compound, space group, system, functional, remark, result
the reaction Al(CH3CH(CH2)CH3)3* → Al(CH3CH(CH2)CH3)2* + CH3CH(CH2)CH3* on Al-terminated RuAl(100) precovered with 1.9 CH3CH(CH2)CH3 per nm², -, 1.61 nm² cell, harmonic transition-state theory on rev-vdW-DF2, "this method missed its lab check on clean surfaces' barriers; any barrier to entering the layer is left out; may be too fast, as any rise to the separated fragments isn't counted", "log10 of the reactive uptake coefficient at 300 °C, excluding site blocking by the layer -0.3"
amorphous 2:1:1 indium-gallium-zinc oxide, -, "O atom (bonded to 3 In and 1 Ga; to 2 In, 1 Ga and 1 Zn without the defect; 3.39 Å from the defect) at an O vacancy holding one H (charge -1; as H on metal; the missing O was bonded to 1 In, 1 Ga and 1 Zn; nearest metals Zn at 1.5 Å, Ga at 1.8 Å, In at 2.0 Å, Ga at 2.7 Å and Zn at 3.5 Å)", r2SCAN meta-GGA, "such values missed their lab check; a learned potential made the glass; the structure isn't a minimum in HSE06; it may ionize in a larger cell; metals trap two of the electrons, and in HSE06 such forms are almost never as stable as charge +1", C_Q(¹⁷O) 4.67 MHz; quadrupolar asymmetry parameter η_Q 0.52
gas-phase abstraction from Ta(CH3)3Cl2 by atomic hydrogen to form Ta(CH2)(CH3)2Cl2 and H2, -, -, CCSD(T)//ωB97X-D3(BJ), "the same calculation in ωB97M-V missed its lab check on activation energies; its basis overbinds saddles with such heavy atoms, so the barrier is probably too low", "Δ‡H at 298 K (doublet PES, referenced to separated reactants) 27.1 kJ mol⁻¹"
zircon-type HfSiO4, -, "La_Hf-B_Si pair, charge 0, Cs symmetry, local vibrational mode: the 2nd highest of 3", r2SCAN meta-GGA, "its lab check passed, but had no case like this; may lie within the host's longitudinal optical band", harmonic vibrational wavenumber 1157 cm⁻¹; harmonic wavenumber ν̃ after ¹¹B → ¹⁰B isotope substitution of the defect boron atom 1185 cm⁻¹
single Cr adatom on Si(100)-(2×1):H (1 H per Si dimer atom), -, -, r2SCAN+rVV10, "this method missed its lab check on metal adatoms; the adatom is metastable, as it's lower once it enters or rearranges the surface; it lies within the top layers, so is no ordinary adatom; may depend on the cell and k-mesh", adsorption energy referenced to the isolated gas-phase atom (negative if bound) -1.535 eV
GaP (F-43m) with Cd replacing 3.12% of the Ga atoms (7.7×10²⁰ cm⁻³), -, "periodically doped with neutral impurities, r2SCAN cell parameters from before doping, excluding SOC", r2SCAN meta-GGA, the same calculation in HSE06 missed its lab check, calculated dopant-induced band-gap change ΔE_g between host-derived band edges -0.065 eV
polar orthorhombic (Pca21) Hf0.25Zr0.75O2 with Al on 6.25% of the cation sites and compensating vacancies on 1.56% of the O sites, -, "mechanically free, single Zr23Hf7Al2O63 SQS, monodomain, long axis as 1, polarization as 3, sign of P taken from the fluorite reference", DFT (PBEsol), not checked against measurements, elastic constant C44 63 GPa; elastic constant C55 47 GPa; elastic constant C66 92 GPa
antipolar o-HfO2 (Pbca) doped with 3.12 cat.% Al and with H on 1.56% of the anion sites, -, "zero stress, one Hf31AlO63H special quasirandom structure (SQS)", r2SCAN+rVV10, not checked against measurements, shortest edge length of the pseudo-cubic unit cell 4.981 Å; length of the middle pseudocubic axis 5.031 Å; longest pseudocubic lattice constant 5.204 Å
"Ge atom on the Ga site of a Ga dangling bond backed by three N, near the interface of SiO2 on the polar faces of Al0.25Ga0.75N", -, "Al0.25Ga0.75N side of interface 1 with SiO2 (Al0.25Ga0.75N(0001), metal polarity), distance 0.6 Å", HISS, one site in one model; a metastable level in HSE06; includes a wider rearrangement of the stack; the carrier is trapped on other atoms nearby; the same calculation in HSE06 missed its lab check, 0/-1 trap level above the Al0.25Ga0.75N valence band edge 4.49 eV
CuAu-I ordered In0.5Ga0.5As, "P-4m2, #115", "Be_Ga, In and Ga in alternate (001) planes (the real alloy is mostly random), charge -1, atom: As with 1 Be at 2.32 Å, 1 Ga at 2.47 Å and 2 In at 2.61 Å, 2.3 Å from the defect", HSE06 ΔSCF on r2SCAN geometries, such values missed their lab check; one k-point can split like atoms by about 0.3 eV, As 3d BE shift vs. pristine crystal -0.42 eV
SiH3SiHSiH3 on Ru/Si-terminated CsCl-type RuSi(110) precovered with 7.2 Cl atoms per square nanometre, -, A = 0.97 nm², rev-vdW-DF2, "the surface itself rearranges; the layer rearranges into a higher form than its reference, and a lower one may exist; an adsorbate has partly split; an adsorbed state may be short-lived", q_ads (Bader) 0.50 e; change in work function due to adsorption -0.56 eV; top harmonic vibrational frequency of the adsorbed species 2182 cm⁻¹
ordered Hf0.5Zr0.5O2, "Cmmm, #65", Li_Hf, DD-RSH-CAM, this charge state isn't settled, "closest lithium–oxygen distance, charge state +1 1.85 Å; distance of the Li atom from the lattice site, charge +1 0.66 Å; closest lithium–oxygen distance, charge state 0 1.86 Å; distance of the Li atom from the lattice site, charge 0 0.57 Å; closest lithium–oxygen distance, charge state -3 2.18 Å; distance of the Li atom from the lattice site, charge -3 0.07 Å"